Calculated properties

1. bond scission in a free InCl(PH3) molecule to form InCl and PH3: B2GP-PLYP-D3(BJ)//ωB97X-D3(BJ) (remark: not checked against measurements) dissociation energy at 0 K 0.23 eV
2. the gas-phase dissociation ScCl2(OiPr) → ScCl(OiPr) + Cl: r²SCAN-D4//ωB97X-D3(BJ) (remark: not checked against measurements) dissociation energy at 0 K 5.30 eV
3. the gas-phase dissociation ZrH2F → ZrH2 + F: B2GP-PLYP-D3(BJ)//ωB97X-D3(BJ) (remark: not checked against measurements) dissociation energy at 0 K 6.94 eV
4. gas-phase dissociation triaz → CH3CHNNNCH(CH3)2 + CH3, parent molecule: the neutral radical of the 1,3-diisopropyltriazenido ligand: ωB97M-V//ωB97X-D3(BJ) (remark: not checked against measurements) dissociation energy at 0 K 1.15 eV
5. removal of one chlorine atom from an isolated MoH2Cl3 molecule to leave MoH2Cl2: B2GP-PLYP-D3(BJ)//ωB97X-D3(BJ) (remark: not checked against measurements) dissociation energy at 0 K 3.35 eV
6. bond scission in a free SnCl3(NC4H8) molecule to form SnCl3 and NC4H8, ligand: pyrrolidino: PBE0-D3(BJ)//ωB97X-D3(BJ) (remark: not checked against measurements) dissociation energy at 0 K 2.30 eV
7. gas-phase dissociation IrMe(CO) → IrMe + CO: r²SCAN-D4//ωB97X-D3(BJ) (remark: not checked against measurements; includes a large, rough spin-orbit shift) dissociation energy at 0 K 2.61 eV
8. removal of one fluorine atom from an isolated SOF2 molecule to leave SOF: CCSD(T)//ωB97X-D3(BJ) (remark: not checked against measurements) dissociation energy at 0 K 3.99 eV
9. gas-phase dissociation SnEt3 → SnEt2 + C2H5: CCSD(T)//ωB97X-D3(BJ) (remark: not checked against measurements) dissociation energy at 0 K 1.54 eV
10. the gas-phase dissociation ZrF2(NH2) → ZrF2 + NH2: PBE0-D3(BJ)//ωB97X-D3(BJ) (remark: not checked against measurements; a ground state's spin is unsure) dissociation energy at 0 K 4.51 eV
11. removal of one iodine atom from an isolated CFI3 molecule to leave CFI2: ωB97M-V//ωB97X-D3(BJ) (remark: not checked against measurements) dissociation energy at 0 K 1.77 eV
12. gas-phase dissociation RhCp(CO)(py) → Rh(CO)(py) + Cp, py: pyridine: ωB97M-V//ωB97X-D3(BJ) (remark: not checked against measurements) dissociation energy at 0 K 2.97 eV
13. bond scission in a free GaH2(OH2) molecule to form GaH2 and H2O: CCSD(T)//ωB97X-D3(BJ) (remark: not checked against measurements) dissociation energy at 0 K 0.37 eV
14. bond scission in a free Zn(NCO)2 molecule to form Zn(NCO) and NCO: B2GP-PLYP-D3(BJ)//ωB97X-D3(BJ) (remark: not checked against measurements) dissociation energy at 0 K 4.49 eV
15. removal of one chlorine atom from an isolated RhCl(PF3)2 molecule to leave Rh(PF3)2: ωB97M-V//ωB97X-D3(BJ) (remark: not checked against measurements) dissociation energy at 0 K 3.64 eV
16. removal of one iodine atom from an isolated NI3 molecule to leave NI2: PBE0-D3(BJ)//ωB97X-D3(BJ) (remark: not checked against measurements) dissociation energy at 0 K 0.88 eV
17. removal of one chlorine atom from an isolated TaCl4(NSi2H6) molecule to leave TaCl3(NSi2H6): PBE0-D3(BJ)//ωB97X-D3(BJ) (remark: not checked against measurements) dissociation energy at 0 K 3.86 eV
18. gas-phase dissociation Si(vinyl)F → Si(vinyl) + F: CCSD(T)//ωB97X-D3(BJ) (remark: not checked against measurements) dissociation energy at 0 K 6.30 eV
19. the gas-phase dissociation Mo(EtCp)(CO)2(NO) → Mo(CO)2(NO) + EtCp: ωB97M-V//ωB97X-D3(BJ) (remark: not checked against measurements; the double hybrid and the other functionals disagree) dissociation energy at 0 K 5.13 eV
20. gas-phase dissociation PH2(OMe) → PH2 + OCH3: ωB97M-V//ωB97X-D3(BJ) (remark: not checked against measurements) dissociation energy at 0 K 3.37 eV
21. the gas-phase dissociation MoCp(allyl)(CO)2 → MoCp(CO)2 + allyl: B2GP-PLYP-D3(BJ)//ωB97X-D3(BJ) (remark: not checked against measurements) dissociation energy at 0 K 3.69 eV
22. bond scission in a free MoF3(NH2) molecule to form MoF3 and NH2: r²SCAN-D4//ωB97X-D3(BJ) (remark: not checked against measurements) dissociation energy at 0 K 2.94 eV
23. the gas-phase dissociation GeFBr2 → GeBr2 + F: ωB97M-V//ωB97X-D3(BJ) (remark: not checked against measurements) dissociation energy at 0 K 3.23 eV
24. gas-phase dissociation Al(OEt)2 → Al(OEt) + OEt: B2GP-PLYP-D3(BJ)//ωB97X-D3(BJ) (remark: not checked against measurements; a structure keeps a stray imaginary mode) dissociation energy at 0 K 2.75 eV
25. the gas-phase dissociation TiF2Cl → TiF2 + Cl: PBE0-D3(BJ)//ωB97X-D3(BJ) (remark: not checked against measurements) dissociation energy at 0 K 4.75 eV
26. removal of one fluorine atom from an isolated Nb(SiH3)F4 molecule to leave Nb(SiH3)F3: r²SCAN-D4//ωB97X-D3(BJ) (remark: not checked against measurements) dissociation energy at 0 K 5.42 eV
27. removal of one fluorine atom from an isolated SF4Br molecule to leave SF3Br: B2GP-PLYP-D3(BJ)//ωB97X-D3(BJ) (remark: not checked against measurements; a species has a lower, rearranged form; the neutral has a lower form) dissociation energy at 0 K 1.43 eV
28. gas-phase dissociation NHtBu → tBu + NH, parent molecule: tert-butylaminyl radical: PBE0-D3(BJ)//ωB97X-D3(BJ) (remark: not checked against measurements) dissociation energy at 0 K 3.20 eV
29. removal of one oxygen atom from an isolated RuO2Br2 molecule to leave RuOBr2: r²SCAN-D4//ωB97X-D3(BJ) (remark: not checked against measurements; a ground state's spin is unsure) dissociation energy at 0 K 4.35 eV
30. gas-phase dissociation SiMe(OSiH3) → Si(OSiH3) + CH3: B2GP-PLYP-D3(BJ)//ωB97X-D3(BJ) (remark: not checked against measurements) dissociation energy at 0 K 3.07 eV
31. gas-phase dissociation InMe(OMe)2 → In(OMe)2 + CH3: ωB97M-V//ωB97X-D3(BJ) (remark: not checked against measurements) dissociation energy at 0 K 2.65 eV
32. gas-phase dissociation PMe2(NHtBu) → PMe2 + NHtBu: r²SCAN-D4//ωB97X-D3(BJ) (remark: not checked against measurements) dissociation energy at 0 K 2.92 eV